DFT-r2SCAN predicts that La3Ir4Ga7 in C2/m has an interband contribution to ε2 at 0.5 eV of 84, an interband contribution to ε2 at 0.75 eV of 55, an interband contribution to ε2 at 1 eV of 38, an interband contribution to ε2 at 1.25 eV of 31, an interband contribution to ε2 at 1.5 eV of 28 and an interband contribution to ε2 at 2 eV of 21.
DFT-r2SCAN predicts that Sr₂MgPd₃As₄ in P-4m2, No. 115 has an interband contribution to ε2 at 0.5 eV of 53, an interband contribution to ε2 at 0.75 eV of 39, an interband contribution to ε2 at 1 eV of 25, an interband contribution to ε2 at 1.25 eV of 22, an interband contribution to ε2 at 1.5 eV of 11 and an interband contribution to ε2 at 2 eV of 5.2.
DFT-r2SCAN predicts that TiVMnCo in P4mm, No. 99 has an interband contribution to ε2 at 3 eV of 31 and an interband contribution to ε2 at 5 eV of 9.9.
DFT-r2SCAN predicts that ScTi₅ in P-62m, No. 189 has an interband contribution to ε2 at 3 eV of 15 and an interband contribution to ε2 at 5 eV of 5.8.